Computed values

Formula; Symmetry; Method; ρ_calc [g/cm3]; Formation energy with respect to competing phases [meV/atom]; Atomisation energy per atom [eV atom⁻¹]
HgAg₂SiTeSe₃; Cm, No. 8; r²SCAN+rVV10; 6.36; 51; 3.05